formula & symmetry & case & theory & remark & result \\
\hline
argutite (GeO2) & - & copper atom occupying a germanium lattice site, lowest formation energy configuration for each q & DD-r2SCAN & the supercell may bias an open shell's anisotropy; not checked against measurements & slope of the defect formation energy versus biaxial strain in the (001) plane (tensile positive) for charge state 0 -71 meV/%; formation energy change per unit tensile strain under [100] uniaxial stress, defect charge 0 -18 meV/% \\
the aqueous oxidation of the Ge-Ge bond of GeH2(GeH3)-GeH3 (a cluster model of germanium) by Cl2 & - & 3 further explicit waters, etchant at 1 mol/L, one-step oxidation & ωB97M-V/SMD//B3LYP-D4 & this method missed its lab check; ωB97M-V's barriers for Ge and SiGe are far above those from measured etch rates & Gibbs energy of activation at 25 °C taken as the largest increase from the reactants or any preceding minimum 103.6 kJ/mol; base-10 logarithm of the per-bond Eyring rate in s⁻¹ at 25 °C and an etchant concentration of 1 mol L⁻¹ -5.3; per-bond log_10(k_TST/L mol⁻¹ s⁻¹) at 25 °C in the dilute limit -5.3 \\
wurtzite GaN with hafnium substituted on 18.8% of cation sites and a compensating cation-vacancy concentration of 6.25% of cation sites & - & 0 GPa, Ga36Hf9N48 quasirandom supercell, single configuration & DFT (PBEsol) & not checked against measurements & cell length a 3.266 Å; c lattice parameter 5.161 Å \\
2H-MoSe2 & P6_3/mmc & boron atom occupying a molybdenum lattice site, using elemental reference phases for the atomic chemical potentials & HSE06 hybrid DFT & a lower state may be missing; a hybrid suits this metal reservoir poorly; not checked against measurements & formation energy with the Fermi level at midgap 4.93 eV; preferred defect charge q with the electron chemical potential at mid-gap -1 e; formation energy at the VBM for charge state 0 5.11 eV; formation energy at the VBM for charge state -1 5.64 eV \\